Computed values

Ge-Ge bond oxidation by aqueous H₂O₂ in wet etching of germanium (modeled as a GeH₂(GeH₃)-GeH₃ cluster), 3 further explicit waters, etchant at 1 mol/L, one-step oxidation by r²SCAN-D4/SMD//B3LYP-D4 (remark: this method missed its lab check; another saddle is lower in this method; ωB97M-V's barriers for Ge and SiGe are far above those from measured etch rates) -> Gibbs energy barrier at 25 °C (largest rise from the reactants or any minimum reached first) 140.0 kJ/mol, log10 of the Eyring rate per bond in s⁻¹ (25 °C, 1 mol/L of etchant) -11.7
bare Ti(0001), ordered monolayer of the amine C12H27N (R-NH2 → RNH2*, R = dodecyl), 3.85 molecules per nm², 2 per cell by r²SCAN+rVV10 on rev-vdW-DF2 geometries (remark: not checked against measurements; r2SCAN+rVV10's magnetism here may be an artefact) -> work function of the uncoated surface 4.62 eV
In₂O₃ in the amorphous state, In atom (bonded to 5 O at 2.07 to 2.38 Å), defect-free, quenched sample 5 by r²SCAN with semicore states (remark: such values missed their lab check, which had only other elements; a learned potential made the glass) -> quadrupole coupling C_Q of ¹¹⁵In 314 MHz
GaN, Cd atom occupying a Ga lattice site neighboring a Cd atom occupying a Ga lattice site (CdGa–CdGa), charge +1, spin 3/2, about C1 symmetry, nucleus: Ga with 4 N at 1.94 Å, 5.18 Å from the atom with the most spin by r²SCAN on HSE06 geometries -> quadrupole coupling eQVzz/h of ⁶⁹Ga 6.30 MHz, net spin on the atom (in its Voronoi cell) -0.002 electrons
monoclinic O₂Zr (space group P2₁/c, monoclinic), Se atom occupying an O lattice site (SeO), charge +3, spin 1/2, on the O site with 3 Zr at a mean 2.09 Å, about C1 symmetry, nucleus: O with 1 Se at 1.90 Å and 3 Zr at 2.23 to 2.26 Å, 1.9 Å from the atom with the most spin by HSE06 hybrid DFT (remark: this charge is never the stable one) -> principal ¹⁷O hyperfine value (smallest in size) -4.29 MHz, principal ¹⁷O hyperfine value (middle in size) -7.55 MHz, principal ¹⁷O hyperfine value (largest in size) -53.2 MHz, core-polarization part of the isotropic ¹⁷O hyperfine coupling 11.6 MHz
In-substituted GaP (F-43m, 3.12% In occupancy on the Ga site, 7.7×10²⁰ cm⁻³), periodic array of neutral dopants, at the undoped r2SCAN lattice, no spin-orbit coupling by LAK on r²SCAN geometries (remark: not checked against measurements) -> number of free carriers per dopant in the host's bands 0.00
CSi (space group F-43m, cubic), Ti substituting for Si at the C core of a 90° Shockley partial, Burgers vector 1/6⟨112⟩, line along ⟨110⟩, glide plane (111), core structure: glide set, with the double-period reconstruction, one defect per 12.3 Å of line by HSE06 on r²SCAN geometries (remark: the same calculation in r2SCAN missed its lab check in Si) -> binding energy to the dislocation (positive if they attract, Fermi level 0.55 eV above the valence band) 0.84 eV, binding energy to the dislocation (positive if they attract, Fermi level 2.23 eV above the valence band) 0.84 eV
the gas-phase protolysis GeH3OH + H2O → GeH2(OH)2 + H2 by PW6B95-D3(BJ)//ωB97X-D3(BJ) -> reaction enthalpy at 298 K -34.6 kJ/mol
low-cristobalite SiO₂(101) (single-silanol coverage: 4.9 nm⁻²), band of the umbrella of CH3 bonded to C (one mode per cell) at the reacting site after the step O-MoCl4* + AlEt3 → O-MoEtCl3* + AlEt2Cl (earlier: MoCl5 binds at O-H and loses Cl as HCl), 1.6 nm² cell by rev-vdW-DF2 (remark: not checked against measurements; the product may have lower forms) -> infrared intensity (per cell, field normal to the surface) 3.9 km/mol
a-InGaZnO (In:Ga:Zn = 3:2:1), O atom (bonded to 3 In and 1 Zn at 1.95 to 2.22 Å), defect-free, quenched sample 8 by r²SCAN with semicore states (remark: such values missed their lab check; a learned potential made the glass) -> quadrupole coupling C_Q of ¹⁷O 2.12 MHz
adsorbate-free Mo(110), band of the antisymmetric C-H stretch of CH3 bonded to N (2 modes per cell) at the reacting site after the step SiMe3(NMe2) → SiMe3* + NMe2*, 1.1 nm² cell by rev-vdW-DF2 (remark: not checked against measurements; the product may have lower forms) -> infrared intensity (per cell, field normal to the surface) 2.9 km/mol
MoBr₄·HN(CH₃)₂ adduct preceding gas-phase protolysis to Mo(N(CH₃)₂)Br₃ and HBr, triplet by ωB97M-V//ωB97X-D3(BJ) (remark: not checked against measurements) -> enthalpy at 298 K relative to the separated reactants -115.7 kJ/mol
reaction Ru(cod)(CO)3* → Ru(cyclo[CCH2CH2CHCHCH2CH2CH])(CO)3* + H* on Ru(0001) precovered with 7.5 NH per nm², 1.59 nm² cell, cod: 1,5-cyclooctadiene by harmonic transition-state theory on optB88-vdW//rev-vdW-DF2 (remark: the same calculation in rev-vdW-DF2 missed its lab check on clean surfaces' barriers; the layer has a lower arrangement that the search missed; the barrier may be too high, as the path starts above the reactants' lowest state; the saddle has no imaginary mode on a rigid slab; may be too fast, as any rise to the separated fragments isn't counted) -> log10 of the reaction probability per collision from the gas (300 °C, if the layer doesn't block it) 0.0
OH/H₂O-terminated AlN(0001) (3:1, one adsorbate on each top Al atom), surface O atom (bonded to H and Al, and to Al of the adsorbate; level with the adsorbate-free surface's top heavy atom; one of 3 alike) beside intact adsorbed AlCl3, coverage 1.00 per nm² by PBEsol ΔSCF on r²SCAN+rVV10 geometries (remark: its lab check passed, but had no case like this; the slab has an unscreened polarization field; the surface is metastable, as it has a lower form; the slab's own field lowers the top's lines by roughly 0.55 eV against the substrate's; a bond of the surface opens) -> core-level O 1s binding energy (from the vacuum level of the adsorbate-free surface, calibrated to one measured line) 536.86 eV
amorphous InGaZnO4 of low density (5.53 g/cm³), Zn atom (neighbours O at 1.94 and 1.97 Å; H at 1.64 Å; nearest metal Zn at 2.45 Å; 1.45 Å from the defect) at an O vacancy holding one H (charge 0; as H on metal; the missing O was bonded to 1 In and 2 Zn; nearest metals Zn at 1.5 Å, Zn at 2.2 Å, In at 2.3 Å, Ga at 3.0 Å and Zn at 3.4 Å) by HSE06 on r²SCAN geometries (remark: not checked against measurements; a learned potential made the glass; it may ionize in a larger cell; the isotropic part lacks core polarization; this form is never the stable one in HSE06) -> isotropic ⁶⁷Zn hyperfine coupling 160 MHz, principal ⁶⁷Zn hyperfine value (smallest in size) 146 MHz, principal ⁶⁷Zn hyperfine value (middle in size) 150 MHz, principal ⁶⁷Zn hyperfine value (largest in size) 183 MHz
TeZn, H atom occupying a Te lattice site (HTe), charge +1, H relaxed off the site, like an interstitial beside a vacancy, no free-carrier scattering, 1e20 defects/cm³ by PBEsol (partly with r²SCAN force constants) + T-matrix and Boltzmann transport (remark: the same calculation in r2SCAN missed its lab check on dopants that give free carriers) -> mean phonon-defect scattering rate from the mass change alone (0.5 THz) 0.088 ns⁻¹, mean phonon-defect scattering rate from the mass change alone (1 THz) 1.5 ns⁻¹, mean phonon-defect scattering rate from the mass change alone (1.5 THz) 10 ns⁻¹, mean phonon-defect scattering rate from the mass change alone (2 THz) 36 ns⁻¹
ZB GaN containing 25% beryllium and 25% hafnium (cation basis), stress-free, one quasi-random Ga24Be12Hf12N48 cell by r²SCAN+rVV10 (remark: not checked against measurements) -> energy relative to the wurtzite phase 75.0 meV per formula unit
Ga-Zn-O in the amorphous phase (Ga:Zn at. ratio 2:1), O atom (bonded to 2 Ga and 1 Zn; 2.78 Å from the defect) at an O vacancy holding one H (charge +1; as H on metal; the missing O was bonded to 2 Ga and 1 Zn; nearest metals Ga at 1.8 Å, Zn at 2.1 Å, Ga at 2.7 Å, Ga at 3.6 Å and Ga at 3.6 Å) by r2SCAN meta-GGA (remark: such values missed their lab check; a learned potential made the glass) -> quadrupole coupling C_Q of ¹⁷O 5.51 MHz, field-gradient asymmetry η 0.65
H interstitial near the Si(001) interface with Si₂N₂O, 0.4 Å into the amorphous Si2N2O from interface 2, bonded to 1 N at charge +1, bonded to 1 N at charge -1 by TASK (remark: one site in one model; a metastable level in HSE06; the H stays a proton, with its electrons on the stack's own atoms; the same calculation in HSE06 missed its lab check) -> transition level above valence band of Si (0/-1) 0.72 eV
near-interfacial V_O in model 2 of an amorphous HfO₂/SiO₂ bilayer, both layers amorphous, 1.2 Å into the amorphous SiO2 from interface 1, total charge 0, reaction: Si-Si + H2 → Si-H + H-Si by HSE06 + transition-state theory with a kT/h prefactor (remark: one path at one site in one model; an end point may not be fully relaxed; may include a change elsewhere in the stack; not checked against measurements) -> log10 of the zero-point-corrected forward rate per second (at 125 °C) -19.9, log10 of the zero-point-corrected forward rate per second (at 400 °C) -6.3
OZn, In atom occupying a Zn lattice site neighboring a vacancy on the O sublattice (InZn–VO), net spin 0 μB at charge +3 and 1 μB at charge +2, in a metastable form at charge +2 by r2SCAN meta-GGA (remark: one charge is never the lowest (negative U); the pair isn't bound at some charges; one charge would lose its carrier to a band; this method missed its lab check) -> transition level above valence band (+3/+2) -0.01 eV, transition level below conduction band (+3/+2) 1.27 eV
Al₃GaP₄ (space group P-43m, cubic), Pt atom occupying a Ga lattice site (PtGa), an ordered alloy by r²SCAN with HSE06 band edges (remark: such peaks were too low in GaN) -> emission peak if radiative (hole capture at charge -1) 1.17 eV
MgZnO2 (space group Pmc21), C on O's site, an ordered alloy, on the 2a site with 2 Mg + 2 Zn neighbours at a mean 1.98 Å by DD-RSH-CAM (remark: the host's gap may be too wide) -> transition level above valence band (+2/0) 3.59 eV, transition level below conduction band (+2/0) 2.15 eV, transition level above valence band (0/-1) 4.67 eV, transition level below conduction band (0/-1) 1.06 eV
Co on Zr's site in free-standing monolayer 1T-ZrS2 by HSE06 hybrid DFT (remark: a charge is only barely stable) -> highest stable charge 1 e, lowest stable charge -2 e
bare Pt(111) substrate, ordered monolayer of the amine C6H7N (R-NH2 → RNH2*, R = phenyl), 5 molecules per nm², 2 per cell by rev-vdW-DF2 (remark: not checked against measurements) -> work function of the uncoated surface 5.96 eV
hydroxylated α-Al2O3(1-102), with 4.1 terminal OH and 4.1 bridging OH per nm², etch step *Al + *OH + HCl(g) + H2O(g) → *Al-Cl + H2O(g) + H2O(g) (HCl turning OH into H2O, with H2O as the proton's relay), 1.22 nm² cell by RPBE//r²SCAN+rVV10 (remark: not checked against measurements; a better way to the gas may need less; the path is probably at a poor site) -> desorption energy of both gaseous products 1.02 eV
AsGa, Zn atom occupying a Ga lattice site neighboring a vacancy on the Ga sublattice (ZnGa–VGa), net spin 0 μB at charge -2 and 1 μB at charge -3 by HSE06 hybrid DFT (remark: the same atoms are lower as another defect; the spin is unsure; a lower electronic state was found; the pair isn't bound at some charges; one vibration describes it poorly; such values missed their lab check) -> Huang Rhys factor (charge -2, from the geometry of charge -3) 18, effective phonon energy (charge -2, along the -2/-3 configuration coordinate) 12 meV, Huang Rhys factor (charge -3, from the geometry of charge -2) 62, effective phonon energy (charge -3, along the -2/-3 configuration coordinate) 14 meV
Si, I on a lattice site (ISi), charge +2, 1 unpaired electron, no free-carrier scattering by HSE06 (partly with r²SCAN force constants) + T-matrix and Boltzmann transport (remark: the same calculation in r2SCAN missed its lab check on dopants that give free carriers; leaves out scattering by the defect's spin or reorientation; from a small supercell, whose images affect the defect strongly) -> threshold defect concentration (lowering the lattice thermal conductivity at 300 K by 10%) 1.5e+18 cm⁻³, threshold defect concentration (lowering the lattice thermal conductivity at 300 K by 50%) 3.5e+19 cm⁻³
amorphous Ga-Zn oxide (Ga:Zn = 1:1), O atom (bonded to 1 Ga and 2 Zn; 3.73 Å from the defect) at an O vacancy (charge 0; the missing O was bonded to 1 Ga and 3 Zn; nearest metals Zn at 1.5 Å, Zn at 1.6 Å, Zn at 1.9 Å, Ga at 1.9 Å and Zn at 3.7 Å) by r2SCAN meta-GGA (remark: such values missed their lab check; a learned potential made the glass) -> quadrupole coupling C_Q of ¹⁷O 5.89 MHz, field-gradient asymmetry η 0.53
MeCpPtMe3 + clean Ta(110) adsorption system, coverage 0.81 per nm², intact by r²SCAN+rVV10 (remark: this method missed its lab check; partly dissociated, with a bond stretched by over 18%; at best metastable, as a reacted form is lower in r2SCAN+rVV10) -> adsorption energy (negative if bound) -2.96 eV
adsorbate-free Co(0001), surface Co atom (bonded to 9 Co, and to Cl of the adsorbate; 0.1 Å above the adsorbate-free surface's top heavy atom; one of 6 alike) beside the adsorbed product of the step TiCl3* → TiCl2* + Cl* (earlier: TiCl4 dissociates at its bond to Cl), coverage 1.19 per nm² by r²SCAN ΔSCF on r²SCAN+rVV10 geometries (remark: its lab check passed, but had no case like this; the product may have lower forms; about the mean of a spin-split line) -> core-level Co 2p3/2 binding-energy shift (relative to the substrate's own line) -0.12 eV, initial-state part of the Co 2p3/2 shift (relative to the substrate's own line) -0.13 eV, final-state (screening) part of the Co 2p3/2 shift (relative to the substrate's own line) 0.01 eV
In-Ga-O in the amorphous phase (In:Ga at. ratio 3:1), O atom (bonded to 4 In at 2.15 to 2.36 Å), defect-free, quenched sample 7 by LAK on r²SCAN geometries (remark: such values missed their lab check; a learned potential made the glass) -> quadrupole coupling C_Q of ¹⁷O 2.21 MHz